{"formula": "In₃Mg₂Ba", "sg": "P6₃/mmc", "xc": "r²SCAN", "NN Mg–In separation [angstrom]": 2.97, "NN Ba–In separation [angstrom]": 3.58}
{"formula": "BaCuZnGe2", "sg": "I-4m2", "xc": "r²SCAN", "NN Cu–Ge separation [angstrom]": 2.57, "NN Zn–Ge separation [angstrom]": 2.57, "NN Ba–Ge separation [angstrom]": 3.40}
{"formula": "Co₄YAs₂", "sg": "P4₂/mnm", "xc": "r²SCAN", "NN Co–As separation [angstrom]": 2.39, "NN Y–As separation [angstrom]": 2.89}
{"formula": "NpCaO₄", "sg": "C2/m", "xc": "r²SCAN+U", "NN Np–O separation [angstrom]": 1.94, "NN Ca–O separation [angstrom]": 2.38}
{"formula": "Hf₃CPN", "sg": "P3̄m1", "xc": "r²SCAN", "NN Hf–C separation [angstrom]": 2.27, "NN Hf–N separation [angstrom]": 2.30, "NN Hf–P separation [angstrom]": 2.58}
{"formula": "KCsS₃", "sg": "Cmc2₁", "xc": "r²SCAN+rVV10", "nearest-neighbour S–S distance [angstrom]": 2.09, "NN K–S separation [angstrom]": 3.16, "NN Cs–S separation [angstrom]": 3.41}
{"formula": "Na2Mg2BiAs", "sg": "P4mm", "xc": "r²SCAN+rVV10", "NN Mg–As separation [angstrom]": 2.72, "NN Mg–Bi separation [angstrom]": 2.91, "NN Na–As separation [angstrom]": 3.05, "NN Na–Bi separation [angstrom]": 3.11}
{"formula": "ScMn4Ge6", "sg": "I-42m", "xc": "r²SCAN", "NN Mn–Ge separation [angstrom]": 2.34, "NN Sc–Mn separation [angstrom]": 3.08}
{"formula": "In₄AuPdBa₂", "sg": "Amm2", "xc": "r²SCAN", "NN Pd–In separation [angstrom]": 2.78, "NN Au–In separation [angstrom]": 2.82, "NN Ba–Pd separation [angstrom]": 3.35, "NN Ba–Au separation [angstrom]": 3.42}
{"formula": "RhHf₃", "sg": "P4/mmm", "xc": "r²SCAN", "NN Hf–Rh separation [angstrom]": 2.82, "nearest-neighbour Hf–Hf distance [angstrom]": 3.09}
{"formula": "InZnAg₂Ca", "sg": "Imm2", "xc": "r²SCAN", "NN Ag–Zn separation [angstrom]": 2.53, "NN Zn–In separation [angstrom]": 2.74, "NN Ca–Zn separation [angstrom]": 3.23}
{"formula": "AgLa₂Ba", "sg": "P4mm", "xc": "r²SCAN", "NN La–Ag separation [angstrom]": 3.22, "NN Ba–Ag separation [angstrom]": 3.58, "nearest-neighbour La–La distance [angstrom]": 3.71}
{"formula": "Tm₂DyRb₃O₆", "sg": "C2/m", "xc": "r²SCAN", "NN Tm–O separation [angstrom]": 2.27, "NN Dy–O separation [angstrom]": 2.30, "NN Rb–O separation [angstrom]": 2.88}
{"formula": "Ag4ZnAl2", "sg": "R-3m", "xc": "r²SCAN", "NN Ag–Al separation [angstrom]": 2.63, "NN Ag–Zn separation [angstrom]": 2.73}
{"formula": "La₃PbI₃", "sg": "I4₁32", "xc": "r²SCAN+rVV10", "NN Pb–La separation [angstrom]": 3.15, "NN La–I separation [angstrom]": 3.33}
{"formula": "Ga₄CoCa", "sg": "Pmma", "xc": "r²SCAN", "NN Co–Ga separation [angstrom]": 2.28, "NN Ca–Co separation [angstrom]": 2.94}
{"formula": "ReFrBr₆", "sg": "C2/c", "xc": "r²SCAN+rVV10", "NN Re–Br separation [angstrom]": 2.48, "NN Fr–Br separation [angstrom]": 3.70}
{"formula": "IrRh₆Cr", "sg": "P4/mmm", "xc": "r²SCAN", "NN Cr–Rh separation [angstrom]": 2.68, "NN Rh–Ir separation [angstrom]": 2.68, "nearest-neighbour Rh–Rh distance [angstrom]": 2.68}
{"formula": "AgCaSr", "sg": "I4mm", "xc": "r²SCAN", "NN Ca–Ag separation [angstrom]": 3.20, "NN Sr–Ag separation [angstrom]": 3.38}
{"formula": "NaRbBr₂", "sg": "R3̄m", "xc": "r²SCAN+rVV10", "NN Na–Br separation [angstrom]": 3.02, "NN Rb–Br separation [angstrom]": 3.36}
{"formula": "Ni₃P", "sg": "Pnma", "xc": "r²SCAN", "NN Ni–P separation [angstrom]": 2.21}
{"formula": "SnSr₆O₈", "sg": "Fm3̄m", "xc": "r²SCAN", "NN Sn–O separation [angstrom]": 2.13, "NN Sr–O separation [angstrom]": 2.53}
{"formula": "NpFr₂Cl₆", "sg": "P3̄m1", "xc": "r²SCAN+rVV10", "NN Np–Cl separation [angstrom]": 2.61, "NN Fr–Cl separation [angstrom]": 3.68}
{"formula": "CdAt2", "sg": "R-3m", "xc": "r²SCAN+rVV10", "NN Cd–At separation [angstrom]": 3.08}